Simulation summary

According to rev-vdW-DF2, the band of the C-C stretch of CH3 bonded to C (mixed with the N-C stretch of CH2 bonded to C and N; the 3rd highest in wavenumber of 3 such; 2 modes per cell) at the reacting site after the step Hf(NEtMe)4 → Hf(NEtMe)3* + NEtMe* on bare Si(100), with buckled dimers (p(2×2)) (1.2 nm² cell) (remark: the product may have lower forms) has a mean length of the stretching bonds of 1.527 Å. At the PBEsol level, the band of the Hf-O stretch of OH bonded to Hf (one mode per cell) at the reacting site before the step O-H* + SiH3(NSi2H6) → O-SiH3* + disilazane on HfO2(-111) (monoclinic, hydroxylated, terminal OH 2.3/nm², bridging OH 2.3/nm²) (supercell cross-section 1.3 nm²) shows a mean length of the stretching bonds of 2.049 Å. According to PBEsol, the band of the Si-C stretch of CH3 bonded to Si (mixed with the wag of SiH2 bonded to C and Si; one mode per cell) at the reacting site after the step SiH3CH3(g) → SiH2CH3* + H* (at the two atoms of one dimer (bare Si and bare Si)) on clean Si0.5Ge0.5(001) (2 × 1) (supercell cross-section 2.5 nm²) (remark: the product may have lower forms) has a mean length of the stretching bonds of 1.876 Å. At the r2SCAN+rVV10 level, the band of the Zr-N stretch of N bonded to two C and Zr (mixed with the rock of CH3 bonded to N; one mode per cell) at the reacting site after the step Hf-O-H* + Zr(NMe2)4 → Hf-O-Zr(NMe2)3* + HNMe2 (earlier: HfCl4 binds at O-H and loses Cl as HCl, then H2O replaces the grafted group's Cl with OH, releasing HCl (three times)) on hydroxylated α-cristobalite SiO2(101) (single silanols, 4.9 OH/nm²) (supercell cross-section 1.6 nm²) (remark: the product may have lower forms) shows a mean length of the stretching bonds of 2.050 Å, a Cartesian force constant between the bond's two atoms (along the bond) of 16.2 eV/Å² and a share of the named motion in the band of 37 %. According to rev-vdW-DF2, the band of the S-H stretch of SH bonded to Ge (mixed with the S-H stretch of weakly hydrogen-bonded SH bonded to Ge; 2 modes per cell) at the reacting site before the step S-H* + Hf(NMe2)4 → S-Hf(NMe2)3* + HNMe2 on Ge(100)-(2×1) with coadsorbed SH and H (one pair per dimer, all SH along one edge of the dimer row) (supercell cross-section 1.3 nm²) has a mean length of the stretching bonds of 1.361 Å. At the rev-vdW-DF2 level, the band of the Mo-O stretch of O bonded to Ir and Mo (one mode per cell) at the reacting site after the step MoO2Cl2 → MoOCl2* + O* on pristine Ir(111) slab (supercell cross-section 1.0 nm²) (remark: the product may have lower forms) shows a mean length of the stretching bonds of 1.752 Å. According to PBEsol, the band of the symmetric C-H stretch of CH2 bonded to C and S (one mode per cell) at the reacting site after the step EtSH → SEt* + H* (EtSH dissociates at a bond to H) on pristine W(110) slab (supercell cross-section 1.1 nm²) (remark: the product may have lower forms) has a mean length of the stretching bonds of 1.103 Å. According to rev-vdW-DF2, the band of the antisymmetric C-H stretch of CH3 bonded to Si (6 modes per cell) at the reacting site after the step SiMe3(NMe2) → SiMe3* + NMe2* on pristine InAs(110) (supercell cross-section 1.6 nm²) (remark: the product may have lower forms) has a mean length of the stretching bonds of 1.103 Å. According to rev-vdW-DF2, the band of the N-H stretch of hydrogen-bonded NH bonded to three Ti (2 modes per cell) at the reacting site after the step N-H* + MoO2Cl2 → N-MoO2Cl* + HCl on TiN(111) terminated by a full monolayer of NH on the next-layer N sites (supercell cross-section 0.9 nm²) (remark: an idealized termination; the product may have lower forms) has a mean length of the stretching bonds of 1.028 Å. At the PBEsol level, the band of the symmetric Si-C stretch of CH3 bonded to Si (one mode per cell) at the reacting site after the step N-H* + SiMe3(NMe2) → N-SiMe3* + HNMe2 on GaN(10-10) passivated with one NH2 group on every outermost Ga and one H atom on every outermost N (supercell cross-section 1.0 nm²) (remark: another conformer than in r2SCAN+rVV10; the product may have lower forms) shows a mean length of the stretching bonds of 1.880 Å. According to rev-vdW-DF2, the band of the Si-H stretch of SiH bonded to three Si (one mode per cell) at the reacting site before the step Cl* + H* → HCl(g) (at neighbouring atoms of two dimers in one row (Si-Cl and Si-H)) on otherwise clean Si0.75Ge0.25(001)-2×1 (supercell cross-section 2.4 nm²) has a mean length of the stretching bonds of 1.502 Å. According to rev-vdW-DF2, the band of the antisymmetric N-H stretch of weakly hydrogen-bonded NH2 bonded to Si (one mode per cell) at the reacting site after the step N-HfCl3* + N2H4 → N-HfCl2(NHNH2)* + HCl (earlier: HfCl4 binds at N-H and loses Cl as HCl) on NH2/NH-terminated β-Si3N4(0001) (6.0 NH2 nm⁻², 6.0 NH nm⁻²) (supercell cross-section 1.5 nm²) (remark: the product may have lower forms) has a mean length of the stretching bonds of 1.020 Å. At the r2SCAN+rVV10 level, the band of the O-H stretch of hydrogen-bonded OH bonded to Ga and In (the lower in wavenumber of 2 such; one mode per cell) at the reacting site before the step O-SiH2(NEt2)* + H2O → O-SiH2(OH)* + HNEt2 (earlier: SiH2(NEt2)2 binds at O-H and loses NEt2 as HNEt2) on a-InGaZnO4 (6.9 OH/nm²) (supercell cross-section 1.2 nm²) (remark: one small patch, and a learned potential made the glass) shows a mean length of the stretching bonds of 0.989 Å, a Cartesian force constant between the bond's two atoms (along the bond) of 37.3 eV/Å² and a hydrogen-bond length from H to N of 1.96 Å. At the r2SCAN+rVV10 level, the band of the antisymmetric Al-O stretch of O bonded to three Al and Mo (2 modes per cell) at the reacting site after the step MoCl5 → MoCl4* + Cl* on clean α-Al2O3(0001) surface (supercell cross-section 1.4 nm²) (remark: the product may have lower forms) shows a mean length of the stretching bonds of 1.839 Å and a Cartesian force constant between the bond's two atoms (along the bond) of 8.6 eV/Å². At the r2SCAN+rVV10 level, the band of the antisymmetric Mo-O stretch of O bonded to three Mo (the higher in wavenumber of 2 such; one mode per cell) at the reacting site after the step OH* → O* + H* (earlier: OH is adsorbed alone) on pristine Mo(110) slab (supercell cross-section 1.1 nm²) (remark: the product may have lower forms) shows a mean length of the stretching bonds of 2.045 Å and a Cartesian force constant between the bond's two atoms (along the bond) of 7.7 eV/Å². At the PBEsol level, the band of the antisymmetric C-H stretch of CH2 bonded to C and Zn (mixed with the antisymmetric C-H stretch of CH3 bonded to C; one mode per cell) at the reacting site after the step ZnEt2 → ZnEt* + Et* on pristine Rh(111) slab (supercell cross-section 1.0 nm²) (remark: the product may have lower forms) shows a mean length of the stretching bonds of 1.105 Å. At the PBEsol level, the band of the O-H stretch of weakly hydrogen-bonded OH bonded to three In (one mode per cell) at the reacting site after the step O-H* + HfCl4 → O-HfCl3* + HCl on hydroxylated bixbyite In2O3(111) surface with 3.4 bridging OH/nm² (supercell cross-section 1.8 nm²) (remark: the product may have lower forms) shows a mean length of the stretching bonds of 0.988 Å. At the r2SCAN+rVV10 level, the band of the antisymmetric N-C stretch of CH3 bonded to N (mixed with the rock of CH3 bonded to N; the higher in wavenumber of 2 such; 4 modes per cell) at the reacting site after the step Hf(NMe2)4 → Hf(NMe2)3* + NMe2* on pristine Ru(0001) slab (supercell cross-section 1.0 nm²) (remark: the product may have lower forms) shows a mean length of the stretching bonds of 1.457 Å, a Cartesian force constant between the bond's two atoms (along the bond) of 19.1 eV/Å² and a share of the named motion in the band of 60 %. At the r2SCAN+rVV10 level, the band of the antisymmetric Hf-N stretch of N bonded to two C and Hf (mixed with the rock of CH3 bonded to N; symmetric N-C stretch of CH3 bonded to N; 2 modes per cell) at the reacting site after the step Si-H* + Hf(NMe2)4 → Si-Hf(NMe2)3* + HNMe2 on H-terminated 4H-SiC(0001) (one H per surface Si atom) (supercell cross-section 1.0 nm²) (remark: the product may have lower forms) shows a mean length of the stretching bonds of 2.020 Å, a Cartesian force constant between the bond's two atoms (along the bond) of 18.8 eV/Å² and a share of the named motion in the band of 43 %. At the r2SCAN+rVV10 level, the band of the C-H stretch of CH bonded to two C and Ru (5 modes per cell) at the reacting site after the step RuCp2 → Ru(C5H5)* + C5H5* on pristine Ta(110) slab (supercell cross-section 1.2 nm²) (remark: the product may have lower forms) shows a mean length of the stretching bonds of 1.081 Å and a Cartesian force constant between the bond's two atoms (along the bond) of 33.8 eV/Å². According to PBEsol, the band of the C-C stretch of CH bonded to two C (the 2nd highest in wavenumber of 4 such; 2 modes per cell) at the reacting site after the step RuCp2 → Ru(C5H5)* + C5H5* on pristine Al(111) slab (supercell cross-section 1.1 nm²) (remark: the product may have lower forms) has a mean length of the stretching bonds of 1.420 Å.